Compound; Space group; Case; Theory; Result
K4Mg2OsTaO6F6; P3m1; -; r2SCAN+rVV10; "mass per unit volume 4.93 g/cm^3; E_hull (compound itself excluded from the hull) 96 meV atom⁻¹; E_coh 5.17 eV atom⁻¹"
LaHfVO5; Pca21; spin-paired calculation; DFT-r2SCAN; "mass per unit volume 7.61 g/cm^3; E_coh 7.01 eV atom⁻¹"